First-principles data

Calculations on V_O–H complex near the a-SiO2/a-InGaZnO4 interface, model 2 (3.2 Å from interface 1 on the amorphous InGaZnO4 side) with HSE06 (remark: one site in one model; a metastable level; the passivant doesn't stay bonded at the defect; includes a wider rearrangement of the stack; this method missed its lab check) yield a Fermi level above the amorphous InGaZnO4 VBM at which charge states +2 and +1 have equal formation energy of 1.35 eV.

Calculations on the band of the Si-H stretch of SiH bonded to three Ge (one mode per cell) at the reacting site before the step Si-H* + SiMe3(NMe2) → Si-SiMe3* + HNMe2 on hydrogen-terminated Si0.5Ge0.5(100) (2×1 reconstruction, one hydrogen atom at each end of every dimer) (in-plane cell area of 1.2 nm²) with rev-vdW-DF2 (remark: not checked against measurements; one random arrangement of the alloy) yield an integrated IR absorption intensity per cell, polarised along the surface normal of 17 km/mol.

With optB88-vdW//rev-vdW-DF2, we obtain for the surface reaction CCHCHCHCC(ads) → CHCHCHCC(ads) + C(ads) on Mo/N-terminated β-Mo2N(001) (remark: not checked against measurements) a ΔE_rxn (species adsorbed separately) of -0.61 eV.

Calculations on gadolinium–cerium co-doped tetragonal Hf0.5Zr0.5O2 (P42/nmc), on 6.25% and 3.12% of cation sites respectively, with 1.56% of O sites vacant as compensation (unstressed, disorder represented by a single Zr15Hf14Gd2CeO63 quasirandom cell) with r²SCAN (remark: the same calculation in r2SCAN+rVV10 missed its lab check) yield an energy above the polar orthorhombic phase (Pca2_1) of 17.8 meV per formula unit.

With binary-encounter-Bethe (BEB) theory on Hartree-Fock orbitals with an ωB97M-V threshold, we obtain for gaseous TiCl4(NCMe) (name: (acetonitrile)tetrachlorotitanium) (remark: not checked against measurements; Hartree-Fock's electronic state may differ from DFT's) a total ionisation cross section σ_ion for 100 eV electrons of 20.6 Å², a total ionisation cross section σ_ion for 200 eV electrons of 16.3 Å², a total ionisation cross section σ_ion for 500 eV electrons of 9.52 Å² and a total ionisation cross section σ_ion for 1000 eV electrons of 5.76 Å².

With r²SCAN, we obtain for wurtzite Al0.67Sc0.33N with Lu on 8.33% of the cation sites (stress-free, one quasi-random Al28Sc16Lu4N48 cell, single domain) (remark: not checked against measurements) an elastic constant C11 of 286 GPa, an elastic constant C12 of 146 GPa, an elastic constant C13 of 131 GPa, an elastic constant C33 of 193 GPa and an elastic constant C44 of 99 GPa.

Calculations on the gas-phase dissociative ionization e⁻ + Si(O)MeF → SiMeF⁺ + O + 2 e⁻ with r2SCAN-D4//ωB97X-D3(BJ) (remark: not checked against measurements) yield a thermochemical threshold at 0 K of 14.92 eV.

Calculations on a chromium substitutional on gallium in monoclinic gallium oxide (Ga site with O coordination number 4 and average bond distance 1.84 Å, supercell moment 1 μB for charge +2, 2 μB for charge +1, metastable atomic arrangement for charge +1) with DD-r2SCAN (remark: the host also self-traps holes; such barriers missed their lab check, and real ones can be far lower) yield an Eb (Marcus), hole capture, q = +1 of 0.00 eV.

With GGA-PBEsol, we obtain for tetragonal P42/nmc Hf0.5Zr0.5O2 with Mg substituting 3.12% of the cation sites and charge-compensating vacancies on 1.56% of the O sites (coherent with the (001) plane of the polar phase at -3% biaxial strain, in its own most stable orientation, one SQS supercell (Zr16Hf15MgO63)) (remark: not checked against measurements) a pseudocubic short-axis length of 4.882 Å, an intermediate pseudocubic lattice constant of 5.077 Å and a maximum pseudocubic lattice parameter of 5.204 Å.

Calculations on CH3CCH(ads) → CH2CCH(ads) + H(ads) on ε-TaN(10-11) (N termination) with rev-vdW-DF2 (remark: this method missed its lab check) yield a forward barrier Ea,fwd, referenced to the adsorbed reactant of 0.49 eV and an apparent activation barrier, referenced to the gas-phase reactant of -3.04 eV.

Calculations on the reaction [C2H5O]* + Hf(MeCp)2Me(OMe) → Me* + [C2H5O]Hf(MeCp)2(OMe) (Hf(MeCp)2Me(OMe) = methoxo(methyl)bis(methylcyclopentadienyl)hafnium) at a full inhibitor layer of ethanol (bound by EtOH → C2H5O* + ½ H2; 6.7 per nm²), less one molecule per cell, on bare W(110) surface (cell footprint 1.48 nm², gas pressure set to 10 Pa) with transition-state theory on r2SCAN+rVV10 (remark: not checked against measurements; a higher saddle may lie on the way; an inhibitor lifts off the surface, over an unknown barrier; from a constrained structure, not a true saddle; includes a rearrangement of the surface; the reference layer relaxed to a lower form; the top may be a constrained point on the way into the layer; with estimated vibrations) yield a log10 of the site-normalized net reaction rate in s⁻¹ at 150 °C, with competing channels neglected of -28.7, a log10 of the site-normalized net reaction rate in s⁻¹ at 250 °C, with competing channels neglected of -24.2 and a log10 of the site-normalized net reaction rate in s⁻¹ at 350 °C, with competing channels neglected of -21.2.

With optB88-vdW//r2SCAN+rVV10, we obtain for the reaction MoO2Cl* + H2 → MoHO2* + HCl on amorphous Ta2O5 with 4.7 OH per nm² plus the O-MoO2Cl* groups left by O-H* + MoO2Cl2 → O-MoO2Cl* + HCl (A = 1.27 nm² per cell) (remark: not checked against measurements; one patch of a glass that a learned potential made; the precursor's own reaction is doubtful; the reference surface relaxed to a lower form; the slab has a lower form) an activation barrier relative to the adsorbed state of 1.48 eV, a TS energy relative to separated reactants of 1.39 eV, a final-state energy with products adsorbed, relative to reactants at infinite separation of 1.12 eV, a ΔE, separated reactants → separated products of 1.52 eV and a desorption energy E_des of the gas-phase product of 0.39 eV.